DFT results

| compound | case | method | remark | result |
|---|---|---|---|---|
| a shorted capacitor of wurtzite AlN (0001) between Ru(0001) electrodes | 8 cation planes thick, hcp Ru strained to fit the film, abrupt single-domain model, with 1/3 N added for each outermost cation at its top interface | PBEsol on r2SCAN+rVV10 geometries | not checked against measurements | difference between the polarities in the two interfaces' mean electron barrier (polarized up minus down) 0.17 eV; energy difference between the polarities (polarized up minus down) -1.01 J/m² |
| shorted thin-film capacitor of wurtzite-structured Al0.67Sc0.33N(0001) with Ti-terminated TiN(111) as top and bottom electrodes | 8 cation planes thick, ordered alloy with zigzag chains of the rarer cation, rock-salt TiN strained to fit the film, abrupt single-domain model, with 1 N removed and 1 O added for each outermost cation at its top interface | LDA on r2SCAN+rVV10 geometries | not checked against measurements; the electrode is strained by up to 5.6%; a band edge is near the Fermi level in r2SCAN+rVV10, so carriers may spill into the film | difference between the polarities in the two interfaces' mean electron barrier (polarized up minus down) -1.00 eV |